Calculated properties

According to HISS, C14H16N2Te6 [P-1] (at 4 GPa) has an electron effective mass m* of 1.42 m₀.

At the DFT-LDA level, C₅H₉NO₆S [P1̄] (+1.5% [001] uniaxial strain) (remark: doubtful) shows an electron effective mass m* of 6.24 m₀.

At the DFT-LDA level, C₆H₅NO₃ [P2₁/m] (at 1 GPa) shows an electron effective mass m* of 2.20 m₀.

At the HISS level, fergusonite DyNbO₄ shows an electron effective mass m* of 1.15 m₀.

According to TASK, ordered Al₀.₆₂₅Ga₀.₃₇₅N [C222] (+0.75% [100] uniaxial strain) has an electron effective mass m* of 0.37 m₀.

According to GGA-PBEsol, Au1 I1 O2 Pb2 [R3̄m] has an electron effective mass m* of 0.44 m₀.

At the HSE level, Ga1 Li1 Na1 S4 Sb1 [P2/m] (cell parameters taken from NaLiScSbS₄) (remark: doubtful) shows an electron effective mass m* of 0.25 m₀.

According to GGA-PBEsol, K1 Li1 P1 Rb1 [P2₁/m] has an electron effective mass m* of 0.19 m₀.

At the r²SCAN level, Sr3Al3Ge2TaO14 [P321] shows an electron effective mass m* of 0.48 m₀.

At the rev-vdW-DF2 level, Cl2 O2 Pb2 Zn1 [C2/m] shows an electron effective mass m* of 0.47 m₀.

At the HSE06+D3 level, C₁₈H₄F₄N₄S₄ [P1̄] (remark: doubtful) shows an electron effective mass m* of 2.68 m₀.

At the GGA-PBEsol level, Be2 F8 Na2 Sr1 [R3̄m] shows an electron effective mass m* of 0.56 m₀.

At the mBJ level, B7 N1 P6 [I4̄m2] ((001) plane strained biaxially by -1.5%) shows an electron effective mass m* of 0.39 m₀.

According to HSE, Al1 Ga6 P1 Sb6 [Imm2] has an electron effective mass m* of 0.06 m₀.

At the GGA-PBEsol level, K3Ag2AuAs2 [C2/m] (+2.4% biaxial strain in the (001) plane, other dimensions held) (remark: doubtful) shows an electron effective mass m* of 0.29 m₀.

At the rVV10 level, C₁₃H₆S₁₂ [P1̄] (at 0.5 GPa) shows an electron effective mass m* of 2.08 m₀.